First-principles data

Compound  Space group  System  measured  Functional  Remark  Result
cubic potassium hexafluorophosphate (KPF6)  Fm-3m, No. 225  -  KPF6 (α, cubic, Pa-3): density = 2.591 g/cm³  DFT (PBEsol)  -  density 1.998 g/cm³; mean distance to the nearest neighbour 1.751 Å; lattice constant a 8.489 Å
orthorhombic Ni5Al3  Cmmm, No. 65  ε_biax = +1% in the (100) plane  -  EAM (force field)  without LO-TO splitting  highest zone-center phonon frequency 406 cm⁻¹